First-principles data

[r²SCAN+rVV10] Cd2SnSiAs4 [I-42m], at 600 K: force from third-order IFCs as % of that from second-order IFCs at classical thermal displacements = 26, percent 4-phonon contribution to τ⁻¹ of heat-carrying phonons = 27, percentage contribution of tunneling to thermal conductivity = 5
[r²SCAN] AlC2Ta3 MAX phase, temp. 300 K: frequency at 50% cumulative lattice thermal conductivity = 120 1/cm, frequency at 90% cumulative lattice thermal conductivity = 178 1/cm
[r²SCAN+rVV10] S6TiZr2 [#12], temp. 300 K: lattice component of thermal conductivity (κ_l) = 4.3 W m⁻¹ K⁻¹, isotopically pure κ_ph = 4.3 W m⁻¹ K⁻¹, lattice contribution to the thermal conductivity with 100 nm grains = 2.7 W m⁻¹ K⁻¹, lattice thermal diffusivity = 2.5 mm²/s, constant-volume volumetric heat capacity ρc_v = 1.71 MJ/(m³ K), anharmonic linewidth/frequency (heat-capacity-weighted, %) = 7.1
[r²SCAN] CaCuNi [#74]: critical temperature for superconductivity with Coulomb parameter μ* = 0.10 = 0.00 K, critical temperature for superconductivity with Coulomb parameter μ* = 0.16 = 0.00 K
[r²SCAN] gallosilicate sodalite ClGa3Na4O12Si3: static dielectric constant ε_0 = 5
[r²SCAN and r²SCAN+rVV10] S4SiTl4 [#9]: high-frequency dielectric constant ε_∞ = 7.24, ionic permittivity = 19.4, optical refractive index = 2.69, refractive index anisotropy (Δn) = 0.128, sub-bandgap reflectance = 0.210, electronic polarizability = 39.1 Å³ per formula unit
[r²SCAN] BaCr2S4 [#59], temp. 300 K: median v_g of heat-carrying phonons along the direction of lowest κ = 2.1 km/s, median relaxation time τ of the heat carriers in the most thermally resistive direction = 20 ps
[r²SCAN+rVV10] ordered BaTe0.5Se0.5 [#166], temp. 600 K: frequency at 50% cumulative lattice thermal conductivity = 49 1/cm, frequency at 90% cumulative lattice thermal conductivity = 86 1/cm
[HSE06] HgP2 [#33]: high-frequency dielectric constant ε_∞ = 10.3, optical refractive index = 3.22, refractive index anisotropy (Δn) = 0.027, sub-bandgap reflectance = 0.276, electronic polarizability = 12.5 Å³ per formula unit
[r²SCAN] PtRhSb2 [#164]: a-axis plasma energy = 6.5 eV, ħω_p,c = 5.9 eV
[r²SCAN] CuPrS2 [#14], temp. 300 K: lattice component of thermal conductivity (κ_l) = 1.2 W m⁻¹ K⁻¹, isotopically pure κ_ph = 1.2 W m⁻¹ K⁻¹, lattice contribution to the thermal conductivity with 100 nm grains = 0.93 W m⁻¹ K⁻¹, lattice thermal diffusivity = 0.63 mm²/s, constant-volume volumetric heat capacity ρc_v = 1.90 MJ/(m³ K), anharmonic linewidth/frequency (heat-capacity-weighted, %) = 6.5
[r²SCAN+rVV10] BaP4Te2 [#62], temp. 300 K: κ_L along a in a single 100 nm grain = 0.75 W m⁻¹ K⁻¹, intragrain lattice thermal conductivity along b for a grain size of 100 nm = 4.1 W m⁻¹ K⁻¹, lattice thermal conductivity along the c axis within a single 100 nm grain = 0.72 W m⁻¹ K⁻¹
[r²SCAN] Ba2N3Nb [#15]: dominant Raman mode frequency = 776 1/cm, percentage of the total Raman spectral area in the strongest line = 18, scattering efficiency per unit path length and solid angle of the strongest Raman peak = 680 ×10⁻⁹ per cm per sr, Raman scattering efficiency integrated over the whole spectrum = 3700 ×10⁻⁹ per cm per sr, average electronic dielectric constant = 5.92
[r²SCAN+U] kutnahorite (C2CaMnO6), temp. 600 K: κ_L along a in a single 100 nm grain = 2.3 W m⁻¹ K⁻¹, intragrain lattice thermal conductivity along b for a grain size of 100 nm = 2.3 W m⁻¹ K⁻¹, lattice thermal conductivity along the c axis within a single 100 nm grain = 1.9 W m⁻¹ K⁻¹
[r²SCAN] beta-B4BaO7: specific heat c_v at 298 K = 0.537 J/(g K)
[r²SCAN] BaO6PV [#14], temp. 600 K: force from third-order IFCs as % of that from second-order IFCs at classical thermal displacements = 20, percent 4-phonon contribution to τ⁻¹ of heat-carrying phonons = 20, percentage contribution of tunneling to thermal conductivity = 41